First-principles data

DFT-PBEsol gives a Ga substitutional on Si (Ga_{Si}) in orthorhombic NiSiTi in Pnma (12.5% Ga) (remark: doubtful: the average over energy may be far from the value at the Fermi level itself, and can even change the other way) a density of electronic states g(E) within roughly 0.4 eV on either side of the Fermi level of 0.585 states/eV per atom.

PW91 predicts that FeMnNiPd(110) in P4mm (3.8 Å film) has a work function Φ of 4.35 eV.